Computed values

formula & symmetry & case & method & remark & result \\
\hline
cubic BaFeO$_{3}$ & - & +2.4% biaxial strain in the (111) plane & LAK & - & density of states within about 0.2 eV of the Fermi energy 0.278 states/eV per atom; spin polarisation in the vicinity of the Fermi level -0.77 %; maximum site-projected spin moment 3.677 μ_B; energy relative to the unstrained structure 12.85 meV per atom; mean in-plane normal stress in the tension-positive convention 6.991 GPa \\
monoclinic Au$_{2}$Cu$_{2}$In & C2/m & - & optB88-vdW & - & density of states within about 0.2 eV of the Fermi energy 0.292 states/eV per atom \\
tetragonal W$_{3}$Mo$_{3}$Rh$_{2}$ & P-4m2 & - & r2SCAN+SOC & doubtful & density of states within about 0.2 eV of the Fermi energy 1.033 states/eV per atom \\
Nb5Ru & P4/mmm & +0.8% uniaxial strain along [100] & rVV10 & - & density of states within about 0.2 eV of the Fermi energy 0.838 states/eV per atom; energy relative to the unstrained structure 0.547 meV per atom; axial stress under uniaxial loading (tensile positive) 1.307 GPa \\